Simulation summary

According to PET-OMat-S (machine-learned potential), Mg₃Cu₄Al (#139) has a C44 of 67.76 GPa, a Poisson's ratio (Voigt–Reuss–Hill average) of 0.275, an aggregate compressional wave velocity VP of 5.215 km s⁻¹, a polycrystalline transverse sound velocity of 2.905 km s⁻¹ and a Debye temperature from elastic constants of 392.2 K.
According to vdW-DF2, CdGaAsSe (#160) has a C44 of 18.25 GPa, a Poisson's ratio (Voigt–Reuss–Hill average) of 0.278, an aggregate compressional wave velocity VP of 3.757 km s⁻¹, a polycrystalline transverse sound velocity of 2.082 km s⁻¹ and a Debye temperature from elastic constants of 224.7 K.
According to SevenNet-l3i5 (machine-learned potential), Mg₂Co₂Pb (#127) (remark: doubtful: it relaxed to a cell whose proportions differ from the given one's by over 8%) has a C44 of 38.38 GPa, a Poisson's ratio (Voigt–Reuss–Hill average) of 0.351, an aggregate compressional wave velocity VP of 3.654 km s⁻¹, a polycrystalline transverse sound velocity of 1.751 km s⁻¹ and a Debye temperature from elastic constants of 228.0 K.
At the MACE-MPA-0 (machine-learned potential) level, MgNiAgIn (#111) shows a C44 of 50.73 GPa, a Poisson's ratio (Voigt–Reuss–Hill average) of 0.356, an aggregate compressional wave velocity VP of 4.001 km s⁻¹, a polycrystalline transverse sound velocity of 1.889 km s⁻¹ and a Debye temperature from elastic constants of 246.1 K.
At the MACE-MPA-0 (machine-learned potential) level, BaAuGe₃ (#107) shows a C44 of 28.46 GPa, a Poisson's ratio (Voigt–Reuss–Hill average) of 0.331, an aggregate compressional wave velocity VP of 3.456 km s⁻¹, a polycrystalline transverse sound velocity of 1.736 km s⁻¹ and a Debye temperature from elastic constants of 201.7 K.
According to DFT-HSE06, TiAgZn₂ (#225) has a C44 of 69.57 GPa, a Poisson's ratio (Voigt–Reuss–Hill average) of 0.328, an aggregate compressional wave velocity VP of 4.649 km s⁻¹, a polycrystalline transverse sound velocity of 2.350 km s⁻¹ and a Debye temperature from elastic constants of 314.9 K.
According to SevenNet-0 (machine-learned potential), V₂TaIr₉ (#123) has a C44 of 88.45 GPa, a Poisson's ratio (Voigt–Reuss–Hill average) of 0.385, an aggregate compressional wave velocity VP of 4.586 km s⁻¹, a polycrystalline transverse sound velocity of 1.981 km s⁻¹ and a Debye temperature from elastic constants of 273.0 K.
According to DFT-PBEsol, MnGe₂SeTe₂ (#139) (remark: not the ground state) has a C44 of 23.04 GPa, a largest atomic spin magnetic moment of 4.428 μB, a Poisson's ratio (Voigt–Reuss–Hill average) of 0.221, an aggregate compressional wave velocity VP of 4.162 km s⁻¹, a polycrystalline transverse sound velocity of 2.490 km s⁻¹ and a Debye temperature from elastic constants of 285.9 K.
According to PET-OMat-S (machine-learned potential), V₅OsSi₂ (#115) has a C44 of 109.9 GPa, a Poisson's ratio (Voigt–Reuss–Hill average) of 0.261, an aggregate compressional wave velocity VP of 6.842 km s⁻¹, a polycrystalline transverse sound velocity of 3.889 km s⁻¹ and a Debye temperature from elastic constants of 547.0 K.
According to optB88-vdW, CdCl2-type cobalt chloride has a C44 of 7.38 GPa, a largest atomic spin magnetic moment of 2.506 μB and a Poisson's ratio (Voigt–Reuss–Hill average) of 0.314. Experiment gives it an ordered moment of 3.1 μB (rhombohedral, for Co, neutron diffraction).
According to PET-OMat-S (machine-learned potential), La₂CoPtGa₄Al₈ (#139) has a C44 of 55.45 GPa, a Poisson's ratio (Voigt–Reuss–Hill average) of 0.254, an aggregate compressional wave velocity VP of 5.140 km s⁻¹, a polycrystalline transverse sound velocity of 2.953 km s⁻¹ and a Debye temperature from elastic constants of 367.1 K.
At the PET-OMAD-S (machine-learned potential) level, MgCdZn₄S₆ (#156) shows a C44 of 20.90 GPa, a Poisson's ratio (Voigt–Reuss–Hill average) of 0.333, an aggregate compressional wave velocity VP of 5.104 km s⁻¹, a polycrystalline transverse sound velocity of 2.556 km s⁻¹ and a Debye temperature from elastic constants of 311.1 K.
At the PET-OMat-S (machine-learned potential) level, Pt₄Ni₃PdAu₄In₄ (#107) shows a C44 of 64.80 GPa, a Poisson's ratio (Voigt–Reuss–Hill average) of 0.415, an aggregate compressional wave velocity VP of 3.508 km s⁻¹, a polycrystalline transverse sound velocity of 1.337 km s⁻¹ and a Debye temperature from elastic constants of 177.6 K.
According to MACE-MPA-0 (machine-learned potential), IrNi₂Si₆ (#139) has a C44 of 54.01 GPa, a Poisson's ratio (Voigt–Reuss–Hill average) of 0.380, an aggregate compressional wave velocity VP of 6.123 km s⁻¹, a polycrystalline transverse sound velocity of 2.694 km s⁻¹ and a Debye temperature from elastic constants of 374.3 K.
At the PET-OMat-S (machine-learned potential) level, Ti₂Ru₈Zn₃InGa₂ (#139) shows a C44 of 97.54 GPa, a Poisson's ratio (Voigt–Reuss–Hill average) of 0.329, an aggregate compressional wave velocity VP of 5.402 km s⁻¹, a polycrystalline transverse sound velocity of 2.724 km s⁻¹ and a Debye temperature from elastic constants of 373.8 K.
At the SevenNet-0 (machine-learned potential) level, Ga₃Se₃S (#166) shows a C44 of 13.44 GPa, a Poisson's ratio (Voigt–Reuss–Hill average) of 0.387, an aggregate compressional wave velocity VP of 3.728 km s⁻¹, a polycrystalline transverse sound velocity of 1.600 km s⁻¹ and a Debye temperature from elastic constants of 190.7 K.